DFT results

AlGa3N2P2 [Cm], [010] axis strained uniaxially by -2.4%
functional: r2SCAN
atomic volume: 15.1 Å^3/atom

Ag3Ni3Sn2 [Pmm2]
functional: PBE
atomic volume: 16.1 Å^3/atom

AlGaIn2O6 [P-6m2], +1% biaxial strain parallel to (0001)
functional: MACE-MPA-0 (machine-learned potential)
E_strain: 2.082 meV/atom
mean in-plane normal stress in the tension-positive convention: 2.792 GPa

CuIn2O4 [I4/mmm]
functional: PW91
near-Fermi-level density of states (DOS, window half-width ≈ 0.2 eV): 0.105 states/eV per atom

Nb7Cu6 [R-3m]
functional: SevenNet-0 (machine-learned potential)
remark: without LO-TO splitting
highest-frequency Γ mode without LO–TO splitting: 272 cm^-1

InAgLa2Sb4 [P-4m2], at a pressure of 3 GPa
functional: r2SCAN
unit-cell edge length a: 4.389 angstrom
cell length c: 11.12 angstrom
ρ_calc: 7.654 g/cm³
⟨dNN⟩: 3.105 angstrom
shortest In–X distance (X in the first shell): 3.030 angstrom
maximum first-shell In–neighbour separation r_max: 3.103 angstrom

WC-type TaN
functional: MACE-MPA-0 (machine-learned potential)
remark: without LO-TO splitting
highest-frequency Γ mode without LO–TO splitting: 447 cm^-1

Al
functional: PBE
elastic constant C44: 35.69 GPa
measured: C44 = 28 GPa (single crystal, 300 K)